We ran LDA on YAl4Sn intermetallic (F-43m, #216) and found that its density of states within about 0.4 eV of the Fermi level is 0.602 states/eV per atom. We ran PET-MAD-S 1.6 (machine-learned potential) on Ru5Ir4 intermetallic (I4/mmm, #139) and found that its lowest optical phonon at the zone centre (negative if imaginary) is 105.2 cm⁻¹. When a neutral Hf-on-Ge antisite (6-fold site) in Hf2ZrFe4Ge4 (C2/m) (33-atom cell) is calculated with r2SCAN (remark: doubtful: the cells may differ in a second way, such as a distortion that only some of them made, so their differences needn't come from the stated change), the density of states within about 0.4 eV of the Fermi level is 0.550 states/eV per atom and the spin polarisation near the Fermi level is -32.68 %. When Bi replacing Mo in wolframite-type NiMoO4 (P2/c, #13) (site fraction 1/8) is calculated with r2SCAN (remark: not the ground state), the lattice constant a is 4.574 Å, the lattice constant b is 5.664 Å, the lattice constant c is 4.900 Å, the mean distance from the doped site to its 6 nearest neighbours is 2.108 Å and the change in volume per atom is 0.889 %.